First-principles data

Q: What does r2SCAN+rVV10 give for neutral palladium on the hafnium site in cubic PdFe₄Hf (space group F4̄3m) (24-atom cell, chemical potentials of the pure elements) (remark: doubtful: it includes the strain energy of another functional's geometry)?
A: The ΔEf is 1.37 eV.

Q: What does DFT (r2SCAN) give for a neutral H interstitial in Ba2AgZn3In4 (space group P-4m2) (30-atom cell, from the pure elements)?
A: The ΔEf is -0.03 eV.

Q: What does PET-OMat-S (machine-learned potential) give for neutral aluminum on the arsenic site in tetragonal AlB₄N₄As (space group I4̄m2) (50-atom cell, chemical potentials of the pure elements)?
A: The ΔEf is -1.68 eV.

Q: What does vdW-DF3-opt2 give for a neutral nitrogen interstitial in rhombohedral InHf₂N (space group R3m) (28-atom cell, chemical potentials of the pure elements) (remark: doubtful: it includes the strain energy of another functional's geometry)?
A: The ΔEf is -0.11 eV.

Task: estimate the hybrid DFT (HSE06) result for a neutral Zn vacancy (site 4 of 5) in Y2AuZn7 (space group P-4m2) (30-atom cell, from the pure elements) (remark: doubtful: it includes the strain energy of another functional's geometry).
Answer: ΔEf 0.89 eV

Q: What does r2SCAN+D3(BJ) give for a neutral platinum monovacancy (site 3 of 4) in trigonal Pt₄S₂Se₅Te (space group P3m1) (36-atom cell, chemical potentials of the pure elements)?
A: The ΔEf is 3.62 eV.

Task: estimate the r2SCAN+D4 result for neutral interstitial fluorine in triclinic In₂NAs (space group P1) (24-atom cell, chemical potentials of the pure elements).
Answer: ΔEf -2.74 eV

Q: What does PET-OMat-S (machine-learned potential) give for a neutral cobalt monovacancy (site 2 of 2) in hexagonal AlCo₆Mo (space group P6̄m2) (24-atom cell, chemical potentials of the pure elements)?
A: The ΔEf is 1.74 eV.

Q: What does optB88-vdW give for a neutral tellurium monovacancy in monoclinic ordered PtSe₁.₅Te₀.₅ (space group P2/m) (24-atom cell, chemical potentials of the pure elements)?
A: The ΔEf is 1.82 eV.

Q: What does PET-OMat-S (machine-learned potential) give for neutral chromium on the gallium site in cubic Ga₄Cr (space group Im3̄m) (25-site supercell, μ_Ga at the Ga-rich limit)?
A: The ΔEf is 3.17 eV.

Q: What does r2SCAN-L give for neutral interstitial nitrogen in hexagonal In₃Ti₅ (space group P6₃/mcm) (32-site supercell, μ_In at the In-rich limit) (remark: doubtful: it includes the strain energy of another functional's geometry)?
A: The ΔEf is -4.25 eV.

Q: What does DFT (LDA) give for a neutral bismuth monovacancy (next to 1 Se and 5 Te) in triclinic Bi₃Sb₃Se₂Te₇ (space group P1) (30-atom cell, chemical potentials of the pure elements) (remark: doubtful: it includes the strain energy of another functional's geometry)?
A: The ΔEf is 2.23 eV.